shorted metal-ferroelectric-metal structure of Pca2_1 HfO2(001) with B-terminated TiB2(0001) as top and bottom electrodes, 8 cation planes thick, AlB2-type TiB2 strained to fit the film, abrupt single-domain model, polarization counted from cubic fluorite, at the interface that the polarization points toward
functional: r2SCAN+rVV10
remark: not checked against measurements; the film reconstructed here
number of contacts per unit area between film Hf and electrode Ti atoms: 7.6 per nm²
shortest contact distance between film Hf and electrode Ti atoms: 3.61 Å
average Hf(film)–Ti(electrode) contact distance: 3.83 Å

shorted metal-ferroelectric-metal structure of Pca2_1 Hf0.5Zr0.5O2(001) with Ti-terminated TiN(111) as top and bottom electrodes, 8 cation planes thick, ordered alloy, rock-salt TiN strained to fit the film, abrupt single-domain model, polarization counted from cubic fluorite, with 1/2 F added for each outermost cation at its top interface, polarized away from the top interface, at the interface that the polarization points away from
functional: r2SCAN+rVV10
remark: not checked against measurements
number of contacts per unit area between film Hf and electrode Ti atoms: 11.4 per nm²
shortest contact distance between film Hf and electrode Ti atoms: 3.07 Å
average Hf(film)–Ti(electrode) contact distance: 3.42 Å
number of contacts per unit area between film Zr and electrode Ti atoms: 10.1 per nm²
shortest contact distance between film Zr and electrode Ti atoms: 3.10 Å
average Zr(film)–Ti(electrode) contact distance: 3.38 Å